{"compound": "reaction Ti(CH3)Cl3* → Ti(CH2)Cl3* + H* on Al-terminated γ-TiAl(110) precovered with 3.7 CH3CH(CH2)CH3 per nm²", "system": "periodic surface cell of 1.37 square nanometres", "method": "RPBE//rev-vdW-DF2", "remark": "the barrier may be too high, as the path starts above the reactants' lowest state; the surface itself rearranges; the layer rearranges into a higher form than its reference, and a lower one may exist; may include a further rebuilding of the surface; any barrier to entering the layer is left out", "transition-state energy relative to the gas-phase reactant [eV]": 2.53}
{"compound": "amorphous Ga-Zn oxide (Ga:Zn = 1:1)", "system": "Ga atom (with a share of the trapped electrons; neighbours O at 1.86, 1.91 and 1.93 Å; nearest metal Zn at 2.43 Å; 1.45 Å from the defect) at an O vacancy (charge 0; the missing O was bonded to 1 Ga and 2 Zn; nearest metals Ga at 1.4 Å, Zn at 1.5 Å, Zn at 1.8 Å, Ga at 3.3 Å and Ga at 3.4 Å)", "method": "r²SCAN ΔSCF", "remark": "not checked against measurements; a learned potential made the glass", "Ga 2p binding energy relative to the average for gallium in the defect-free film [eV]": -0.01}
{"compound": "cubic BAs", "system": "beryllium-vacancy pair (Be_B–v_B), minimum-energy configuration at every charge state", "method": "DFT-HSE06", "remark": "the spin is unsure; the pair may not be bound; not checked against measurements", "minimum principal component of the elastic dipole tensor, charge state -2, Fermi level at the valence band maximum (positive for expansion) [eV]": -16.1, "elastic dipole P_mid (intermediate eigenvalue, positive for outward expansion of the crystal), charge -2, E_F = VBM [eV]": 10.0, "highest principal component of the elastic dipole tensor, P_max (charge state -2, Fermi level at the valence band maximum, positive for expansion of the host) [eV]": 10.7}
{"compound": "fluorinated α-Al₂O₃(11̄02) surface with terminal and bridging F densities of 8.2 and 8.2 per nm²", "system": "reacted HfCl4 (split into Cl3Hf (on F) and Cl (on Al)), surface coverage 0.82 nm⁻²", "method": "r²SCAN on r²SCAN+rVV10 geometries", "remark": "the surface is metastable, as it has a lower form; other products may be lower", "vacuum level with the adsorbate relative to that of the adsorbate-free surface [eV]": -1.69}
{"compound": "amorphous In-Ga-Zn oxide (In:Ga:Zn = 3:1:1)", "system": "In atom (bonded to 6 O at 2.12 to 2.25 Å) (the lower in coupling of 2 such), defect-free, quenched sample 7", "method": "DFT-r2SCAN", "remark": "such values missed their lab check, which had only other elements; a learned potential made the glass", "¹¹⁵In quadrupolar coupling constant C_Q [MHz]": -157, "asymmetry parameter of the nuclear quadrupole interaction": 0.32}
{"compound": "V_O near the SiO₂/relaxed Si₀.₂₅Ge₀.₇₅(001) interface", "system": "at a depth of 5.6 Å in amorphous SiO₂ from interface 2, 2-fold coordinated by Si", "method": "DFT-HSE06", "remark": "one site in one model; shallow levels aren't counted", "defect charge q stable over the whole Si₀.₂₅Ge₀.₇₅ bandgap [e]": 0.00}
{"compound": "amorphous In-Ga-Zn-O (In:Ga:Zn = 2:1:2)", "system": "28 In atoms, quenched sample no. 7, free of defects", "method": "DFT-r2SCAN", "remark": "not checked against measurements; a learned potential made the glass", "standard deviation of per-atom In 1s binding-energy shifts in the initial-state approximation [eV]": 0.27, "lowest In 1s binding energy relative to the mean over In atoms (initial state) [eV]": -0.55, "max. initial-state In 1s BE shift (vs. the mean of these In atoms) [eV]": 0.45}
{"compound": "In₂O₃ (amorphous)", "system": "reaction In-O + HCl → In-Cl + H-O of one molecule with one In-O bond, at one 2.21 Å bond picked for a low transition state, with the attacked In bonded to 5 O, and the leaving O to 4 In at angles of 91°, 97° and 155° to the bond, before the molecule comes", "method": "r²SCAN+rVV10", "remark": "a learned potential made the glass", "atoms-in-molecules (AIM) charge on the In undergoing attack [e]": 1.89, "net atomic charge of the leaving O from Bader analysis [e]": -1.31}
{"compound": "reaction Rh(C2H4)2(acac)* → Rh(CH3C(O)CHC(CH2)O)(C2H4)2* + H* on Rh(111) precovered with 11.4 Al per nm²", "system": "1.57 nm² cell, acac: acetylacetonate", "method": "RPBE//rev-vdW-DF2", "remark": "the layer has a lower arrangement that the search missed; the barrier may be far too high, as the path may not begin at the reactant's lowest pose; the surface itself rearranges; the search may have missed a lower arrangement of the layer", "transition-state energy relative to the gas-phase reactant [eV]": -0.47}
{"compound": "NF3 adsorbed on W(110), with half a layer of O in threefold hollows (2×1)", "system": "coverage 0.88 per nm², intact", "method": "rev-vdW-DF2", "remark": "not checked against measurements; at best metastable, as a reacted form is lower in r2SCAN+rVV10", "adsorption energy E_ads (negative = exothermic) [eV]": -0.19}
{"compound": "AlAs", "space_group": "F4̄3m, #216", "system": "As_Al at the Al core of the perfect 60° dislocation, Burgers vector 1/2⟨110⟩, line along ⟨110⟩, glide plane (111), core structure: glide set, with a 5/7 ring and a single period, one defect per 16.1 Å of line", "method": "DFT-r2SCAN", "nearest-neighbor distance of As at the dislocation core, charge state 0 [angstrom]": 2.42, "q_Löwdin(As) at the dislocation core, defect charge q = 0 [e]": 0.00, "distance from the dislocation core center to the most stable site, q = 0 [angstrom]": 1.0, "excess Voronoi cell volume in the defect-free core at its preferred segregation site (charge state 0) [%]": 18.6}
{"compound": "Ga on Si's site near the interface of amorphous SiO2 on amorphous InGaZnO4", "system": "1.3 Å into the amorphous SiO2 from interface 1, at a site bonded to 4 O", "method": "HISS", "remark": "one site in one model; involves a charge at which the stack's own anions bond to each other; the same calculation in HSE06 missed its lab check", "thermodynamic charge-state transition energy (+1/-1) measured from the valence band top of amorphous InGaZnO₄ [eV]": 1.24}
{"compound": "bare Ir(111)", "system": "band of the skeletal bend at C bonded to three Ir and O (mixed with the antisymmetric Ir-C stretch of C bonded to three Ir and O; skeletal bend at Ir bonded to C and 9 Ir; one mode per cell) at the reacting site after the step CoCp(CO)2 → Co(C5H5)(CO)* + CO*, 1.0 nm² cell", "method": "rev-vdW-DF2", "remark": "such values missed their lab check in r2SCAN+rVV10; the product may have lower forms", "harmonic frequency [cm⁻¹]": 324}
{"compound": "a-In-Ga-O (cation ratio In:Ga = 2:1)", "system": "O atom (bonded to 3 In; to 4 In without the defect; 2.51 Å from the defect) at an O vacancy holding one H (charge -1; as H on metal; the missing O was bonded to 2 In and 1 Ga; nearest metals Ga at 1.8 Å, In at 2.0 Å, In at 2.4 Å, In at 3.4 Å and In at 3.5 Å)", "method": "DFT-r2SCAN", "remark": "not checked against measurements; a learned potential made the glass; it may ionize in a larger cell; metals trap two of the electrons, and in HSE06 such forms are almost never as stable as charge +1; includes a lasting rearrangement of the glass; without the cell's charged background, about 0.2 eV higher per unit of positive charge; with the core hole its sign may differ", "O 1s binding energy shift without final-state effects, relative to the O average in the defect-free film [eV]": -0.27, "defect-induced initial-state shift in the O 1s binding energy of the same atom [eV]": -0.21}
{"compound": "Si0.5Ge0.5(100)-(2×1), with one Cl on each dimer atom", "system": "one impact of a neutral 15 eV Ar atom, incident along the normal, aimed at a point 0.1 Å from the highest atom, which is Cl, on a line that passes 0.10 Å from Cl 2.0 Å above the top and 0.75 Å from Ge at the top, slab at 0 K, at the moment of the greatest force on the projectile", "method": "r²SCAN molecular dynamics", "remark": "one trajectory, not a mean", "force acting on the projectile [eV/Å]": 22.8, "distance from the impinging particle to its closest chlorine neighbor [angstrom]": 1.75, "projectile depth below the topmost host atom (negative if above) [angstrom]": -3.56, "projectile kinetic energy E_k [eV]": 3.62}
{"compound": "N on Si's site near the interface of pseudomorphic Si0.75Ge0.25 on Si(001)", "system": "in the Si₀.₇₅Ge₀.₂₅, 0.3 Å away from interface 1", "method": "TASK", "remark": "one site in one model; one charge is only metastable; the same calculation in HSE06 missed its lab check", "thermodynamic charge-state transition energy (+1/0) from the valence band top of Si₀.₇₅Ge₀.₂₅ [eV]": -0.19}